Q: What does ωB97M-V//ωB97X-D3(BJ) give for the product complex of the gas-phase protolysis Al(N(CH3)2)3 + N2H4 → Al(N(CH3)2)2(NH2NH) + HN(CH3)2 (singlet) (remark: not checked against measurements)?
A: The enthalpy change from the free reactants at 298 K is -115.7 kJ/mol.

Task: estimate the r2SCAN result for Si on C's site next to interstitial C in C (space group Fd-3m) (charge +1, C1 but nearly Cs symmetry, local vibrational mode: the 2nd highest of 3).
Answer: vibrational frequency in the harmonic approximation 1634 cm⁻¹ and harmonic frequency with ¹³C substituted for ¹²C at the defect C atom 1605 cm⁻¹